Calculated properties

With r2SCAN meta-GGA, we obtain for the Σ3 (22-1)/(001)[1-10] asymmetric tilt grain boundary in fluorite CoSi2 (remark: may include another fault beside the boundary; a lower structure may exist) a radius of the largest interstitial hole, to the nearest nucleus of 2.31 Å.
Calculations on antiparallel bilayer PtSe₂ with AbC AcB stacking (at -2% biaxial strain, sites lettered from the bottom, anions in capitals) with HSE06 on r²SCAN+rVV10 geometries (remark: not checked against measurements) yield a site-averaged interlayer electrostatic potential difference φ_upper − φ_lower of 68.1 mV.
With ωB97M-V//r²SCAN+rVV10, we obtain for an inhibitor layer of hexafluoroacetylacetone (enol) (bound by Hhfac + OH* → C5HO2F6* + H2O) on methyl-functionalized amorphous SiO₂ (model of SiOCH) with 2.8 Si-CH₃/nm² and 1.4 OH/nm² (1.45 nm² cell) (remark: r2SCAN+rVV10 missed its lab check on layers' densities and losses; another form might fill its gaps; one patch of a glass that a learned potential made; the slab may have a lower form; this layer may not form) a θ_sat, until sites run out or further molecules gain over 0.6 eV less than the first of 0.7 molecules per nm².
Calculations on an In atom (bonded to 6 O; 3.00 Å from the defect) at interstitial H (charge -1; as a hydroxyl; nearest metals Zn at 2.4 Å, Zn at 2.4 Å, Zn at 2.5 Å, In at 2.7 Å and In at 3.0 Å) in amorphous ternary oxide containing indium and zinc in a mole ratio of 1 to 1 with r2SCAN meta-GGA (remark: such values missed their lab check, which had only other elements; a learned potential made the glass; it may ionize in a larger cell; metals trap two of the electrons, and in HSE06 such forms are almost never as stable as charge +1) yield a nuclear quadrupole interaction constant C_Q(¹¹⁵In) of -317 MHz and an asymmetry parameter η of the electric field gradient tensor of 0.85.
With transition-state theory on rev-vdW-DF2//r²SCAN+rVV10, we obtain for W(CO)6 adsorbed on a full inhibitor layer of (dimethylamino)trimethylsilane (bound by SiMe3(NMe2) + H* → SiC3H9* + C2H7N; 2.7 per nm²), less one molecule per cell, on amorphous Al₂O₃ with 7.2×10¹⁴ OH/cm² (1.11 nm² cell) (remark: not checked against measurements; one patch of a glass that a learned potential made; the slab has a lower form; with estimated vibrations) a molecular desorption activation energy from the local Arrhenius slope at 250 °C of 0.39 eV, a log10 of the molecular desorption rate constant in s⁻¹ at 150 °C of 11.9 and a log10 of the molecular desorption rate constant in s⁻¹ at 250 °C of 12.8.
Calculations on the electron-induced loss of a singly charged oxygen cation from gas-phase FNO leaving neutral NF and 2 free electrons with CCSD(T)//ωB97X-D3(BJ) (remark: not checked against measurements) yield a thermochemical threshold Eth(0 K) of 19.23 eV.
Calculations on an In atom (neighbours O at 2.07, 2.08, 2.14, 2.15 and 2.17 Å; nearest metal Zn at 2.94 Å; 4.42 Å from the defect) at an O vacancy (charge +1; the missing O was bonded to 1 In and 3 Zn; nearest metals Zn at 1.9 Å, Zn at 2.5 Å, In at 2.5 Å, Zn at 2.7 Å and Zn at 3.0 Å) in amorphous ternary oxide containing indium and zinc in a mole ratio of 1 to 2 with LAK on r²SCAN geometries (remark: a learned potential made the glass; this form is never the stable one in HSE06) yield a s-projected atomic spin population (PAW sphere) of -0.001 electrons, an α minus β p-electron population in the atom's PAW sphere of -0.001 electrons and a d contribution to the atomic spin moment inside the PAW sphere of 0.001 electrons.
With r²SCAN+rVV10//rev-vdW-DF2, we obtain for CHCCCH on Mo(110) (remark: the same calculation in rev-vdW-DF2 missed its lab check on binding energies) a ΔG of adsorption at 200 °C and a pressure of 10 Pa, harmonic adsorbate model of -4.98 eV, a ΔG of adsorption at 300 °C and a pressure of 10 Pa, harmonic adsorbate model of -4.69 eV and a ΔG of adsorption at 400 °C and a pressure of 10 Pa, harmonic adsorbate model of -4.40 eV.